Calculated properties

a-InGaZnO4 (cooling rate 270 K/ps), Ga atom (bonded to 4 O; 3.62 Å from the defect) at an O vacancy holding one H (charge +1; as H on metal; the missing O was bonded to 2 In and 2 Ga; nearest metals Ga at 1.8 Å, In at 2.1 Å, Ga at 2.3 Å, In at 2.5 Å and In at 3.6 Å) / LAK on r2SCAN geometries (remark: such values missed their lab check; a learned potential made the glass) / ⁷¹Ga NMR quadrupolar coupling parameter C_Q: 18.6 MHz